Q: What does r²SCAN give for Cs2Cd2SnTe4 in C2/m?
A: The formation enthalpy is -0.80 eV per atom.

Task: estimate the r²SCAN result for a (001)-oriented surface of Ra2GeO4 in I4/mmm (20.0 Å film).
Answer: electron affinity 0.56 eV